Calculated properties

* W-Pt compound WPt3 (Pmmm): HSE06 calculated electronic band gap 0.00 eV
* Rb2HfIBr5 (I4mm): HSE06 calculated electronic band gap 3.77 eV